First-principles data

## FeAlO3 (C2/m)
r²SCAN+U results
bulk elastic modulus: 176 GPa

## Na3LaOs2Si2O12 (Pn-3)
HSE06 results
calculated band gap: 2.14 eV

## ScHf3N5 (P-1)
r2SCAN results
formation energy from the elements: -1.95 eV per atom

## CoPd2F6 (P42/mnm)
r²SCAN+U results
shear modulus G: 22 GPa
modulus of elasticity in tension: 60 GPa

## Zr2Ta2Mn3 (P3m1)
r2SCAN results
shear modulus G: 75 GPa
modulus of elasticity in tension: 186 GPa

## FeF3 (P63/mmc)
r²SCAN+U results
shear modulus G: 14 GPa
modulus of elasticity in tension: 40 GPa

## La7Mo7O30 (R-3), (10-10)-oriented surface
r²SCAN+U results
surface formation energy: 0.53 J/m2

## KMn3Fe2O8(OH)3 (P63/m)
r²SCAN+U results
atomic volume: 9.6 Å^3/atom

## Zr3Co3GaSi2 (Pnma), (101)-oriented surface
r2SCAN results
work function φ: 3.56 eV

## MgBeO2 (Pna21)
r2SCAN results
formation energy from the elements: -2.87 eV per atom

## CuCoO2 (Pca21)
r²SCAN+U results
magnetic moment: 0.01 μB/atom

## BaCoPd4 (P-6m2), double counting: fixed, bands: r2scan, kelvin: 600
r²SCAN+DMFT at 600 K with a fixed double counting, paramagnetic results
Eg (DMFT, paramagnetic): 0.0 eV
largest dynamically screened local magnetic moment along a single axis in the paramagnetic phase (DMFT): 1.79 Bohr magnetons
largest DMFT instantaneous on-site magnetic moment (z component): 1.92 Bohr magnetons